First-principles data

DFT-r2SCAN predicts that a Zn atom (bonded to 4 O; to 5 O without the defect; 1.81 Å from the defect) at an O vacancy (charge 0; the missing O was bonded to 1 In, 1 Ga and 2 Zn; nearest metals Zn at 1.7 Å, In at 1.7 Å, Zn at 1.8 Å, Ga at 2.4 Å and Ga at 3.6 Å) in amorphous mixed oxide of indium, gallium and zinc in the atomic proportions 1:4:1 (remark: not checked against measurements; a learned potential made the glass; with the core hole its sign may differ) has an initial-state Zn 1s binding-energy shift (relative to its element's mean in the defect-free film) of 0.91 eV and an initial-state Zn 1s binding-energy shift (relative to the same atom without the defect) of 0.63 eV.
ωB97M-V//ωB97X-D3(BJ) gives the reactant complex of the gas-phase ligand exchange Ru(acac)2(CO)2 + BH3 → RuH(acac)(CO)2 + BH2OC(CH3)(CHC(CH3)(O)) (singlet; acac: acetylacetonate) (remark: not checked against measurements) an enthalpy at 298 K relative to the separated reactants of -73.3 kJ/mol.
ωB97M-V/C-PCM//B3LYP-D4 predicts that HF$_{2}$⁻ attack on a Zr(OH)$_{3}$-OZr(OH)$_{3}$ cluster representing ZrO$_{2}$ with Zr–O bond rupture in aqueous medium (1 extra explicit water, etchant concentration 1 mol dm⁻³, route on which the metal binds the new group first) (remark: this method missed its lab check; the metal has fewer neighbors than in many solids, so may react far more easily than its film; the metal may hold too few waters; with so few waters the barrier may be far off; ωB97M-V's barriers on metals are below measured ones; forms with a further bridge, which can be much lower, were left out) has a Gibbs energy barrier at 25 °C (largest rise from the reactants or any minimum reached first) of 69.7 kJ/mol and a log10 of the Eyring rate per bond in s⁻¹ (25 °C, 1 mol/L of etchant) of 0.6.
LAK on r2SCAN+rVV10 geometries predicts that γ-InSe (R3m) with Zn on 2% of the In sites (3.4×10²⁰ cm⁻³) (bulk layered crystal, periodic array of neutral dopants, site beside 3 Se and 1 In (in its layer's lower half, along z), at the undoped r2SCAN+rVV10 lattice, site symmetry 3m, no spin-orbit coupling) (remark: the same calculation in HSE06 missed its lab check; another form is close in energy, and other methods may prefer it) has a rise of the absorption edge (undoped host with as many holes in rigid bands) of 0.460 eV, an optical effective mass (undoped host with as many holes in rigid bands) of 0.504 m_e and a unscreened plasma energy (undoped host with as many holes in rigid bands) of 0.964 eV.
DFT-HSE06 gives near-interface N vacancy in Si$_{3}$N$_{4}$/GaN(1$\bar{1}$00) (d = 5.2 Å from interface 2 into a-Si$_{3}$N$_{4}$, local coordination 3 × Si) (remark: one site in one model; its rebonding leaves an atom further out short of a bond; this method missed its lab check) a transition level above valence band of GaN (+3/+1) of 2.53 eV, a transition level below conduction band of GaN (+3/+1) of 0.68 eV, a transition level above valence band of amorphous Si3N4 (+3/+1) of 1.61 eV and a transition level below conduction band of amorphous Si3N4 (+3/+1) of 2.83 eV.
r2SCAN on r2SCAN+rVV10 geometries gives an F atom (bonded to C) of intact adsorbed CF on Ru(0001), with a quarter layer of O in hcp hollows (2×2) (coverage 0.99 per nm²) (remark: at best metastable, as a reacted form is lower) a Bader charge of F (ground state) of -0.64 e, a Bader charge of F (with the core hole, counting its charge) of 0.02 e and an adsorbate's gain of Bader electrons with the core hole (which overstates the charge transfer) of 0.77.
DFT-r2SCAN gives Sn on Si's site near the interface of SiO2 on Si0.75Ge0.25(001) strained to Si (1.1 Å into the amorphous SiO2 from interface 1, at a site bonded to 4 O) (remark: one site in one model; the same calculation in HSE06 missed its lab check) an effective correlation energy U (charge -1) of -1.16 eV.
PBEsol on HSE06 geometries gives Ga on Ti's site next to Ga on Ti's site in rutile TiO2 in P42/mnm (charge -1, spin 1/2, about C2 symmetry, nucleus: Ga with 6 O at 1.93 to 2.04 Å, part of the defect, 2.04 Å from the atom with the most spin, mean of 2 alike) (remark: this charge is never the stable one) a quadrupole coupling eQVzz/h of ⁶⁹Ga of -9.95 MHz and a net spin on the atom (in its Voronoi cell) of -0.005 electrons.
r2SCAN+rVV10 predicts that a Cl atom (bonded to 3 W of the surface) of reacted SiH3Cl (split into SiH3 (on W) and Cl (on W)) on bare (110)-oriented tungsten surface (surface coverage 0.88 nm⁻²) (remark: other products may be lower) has a shortest bond length Cl-W (to the surface) of 2.49 Å, a longest bond length Cl-W (to the surface) of 2.60 Å and a height above the adsorbate-free surface's top heavy atom of 1.9 Å.
optB88-vdW//rev-vdW-DF2 gives the reaction Pt(MeCp)(CH3)3* + H* → Pt(CH3)3* + MeCpH* on Pt(111) (MeCpH: 1-methylcyclopentadiene) (remark: this method puts whole depositions too far uphill) a reaction energy (each species adsorbed separately) of -2.15 eV.
DFT-r2SCAN predicts that an O atom (bonded to 2 Ga and 1 Zn; 2.98 Å from the defect) at two interstitial H from a split H2 (charge 0; as one H on metal and a hydroxyl; the metals nearest to either H are In at 1.7 Å, Zn at 2.5 Å, Ga at 2.6 Å, In at 2.6 Å and Ga at 3.0 Å) in amorphous mixed oxide of indium, gallium and zinc in the atomic proportions 2:1:1 (remark: not checked against measurements; a learned potential made the glass; the structure isn't a minimum in HSE06; with the core hole its sign may differ) has an initial-state O 1s binding-energy shift (relative to its element's mean in the defect-free film) of 0.32 eV and an initial-state O 1s binding-energy shift (relative to the same atom without the defect) of -0.05 eV.
rev-vdW-DF2 gives subsurface interstitial F under the Ni-terminated δ-Ni2Si(100) surface (axes b < a < c, 1.9 F atoms/nm², most stable site up to 2.15 Å deep) a vibrational frequency of F in the fixed host (lowest of three modes) of 200 cm⁻¹, a vibrational frequency of F in the fixed host (middle of three modes) of 236 cm⁻¹ and a vibrational frequency of F in the fixed host (highest of three modes) of 339 cm⁻¹.
r2SCAN+rVV10 predicts that Mg/Ta(110) (single adatom) (without surface reaction) (remark: this method missed its lab check) has a binding energy against the free atom (positive if bound) of 2.36 eV.
RPBE//rev-vdW-DF2 gives Al(C$_{2}$H$_{5}$)$_{3}$ adsorbed on the Al/Cu-terminated (101) surface of θ-CuAl$_{2}$ (remark: the same calculation in rev-vdW-DF2 missed its lab check; some starts fell apart, so it may be short-lived) an adsorption energy (negative if bound) of 0.08 eV and a formation energy (against Al(s), CH4(g) and H2(g)) of 5.04 eV.
r2SCAN+rVV10//rev-vdW-DF2 predicts that atomic chlorine adsorbed on the Si-terminated (111) surface of CoSi$_{2}$ with 5.4 preadsorbed CH$_{3}$ per nm² (surface cell area 1.12 nm²) (remark: the same calculation in rev-vdW-DF2 missed its lab check on clean surfaces; the surface itself rearranges; the layer rearranges into a lower form than its reference) has an adsorption energy (negative if bound) of -3.79 eV and a change in adsorption energy from the clean surface (positive if weaker) of -0.42 eV.
DD-PBE0 gives O_i in a-In-Ga-Zn-O (In:Ga:Zn = 1:1:2) (where the defect of charge 0 is a peroxide species, each O coordinated to Ga and Zn, the first at 1.93 and 2.04 Å, the second at 1.89 and 1.97 Å, respectively) (remark: a learned potential made the glass; not checked against measurements, and a related check on crystals missed; a single hole may be bound too weakly; one site in one model; includes a lasting rearrangement of the glass) a transition level below conduction band (0/-1) of 1.50 eV and a transition level above valence band (0/-1) of 1.91 eV.